Within r2SCAN meta-GGA, CeCuS2 in P2_1/c, monoclinic is found to have a Cu–S nearest-neighbor distance of 2.32 Å and a Ce–S nearest-neighbor distance of 2.84 Å.